Ba2VN3 [Cmce] by r2SCAN -> theoretical smallest direct band-gap energy E_g,dir 1.78 eV
F6 Sn1 Th1 [P2₁] by HSE06 -> theoretical smallest direct band-gap energy E_g,dir 5.90 eV
alpha-SnS [Pnma] by HSE06 -> theoretical smallest direct band-gap energy E_g,dir 1.48 eV [observed: smallest direct gap 1.3 eV (orthorhombic, approximate)]
Li1 O2 Y1 [Pnma] by HSE06 -> theoretical smallest direct band-gap energy E_g,dir 6.37 eV
Hf1 I6 Na2 [R3̄] by HSE06 -> theoretical smallest direct band-gap energy E_g,dir 3.13 eV
wurtzite beryllium telluride by HSE06 -> theoretical smallest direct band-gap energy E_g,dir 3.55 eV, mass density 5.08 g/cm^3, energy relative to competing phases 6 meV per atom [observed: BeTe (F-43m): smallest direct gap 4.1 eV (298 K), density 5.09 g/cm³]
La1 Mo2 O8 Rb1 [I4̄] by HSE06 -> theoretical smallest direct band-gap energy E_g,dir 4.98 eV
Ac1 Cu1 Se2 [Cmc2₁] by HSE06 -> theoretical smallest direct band-gap energy E_g,dir 0.96 eV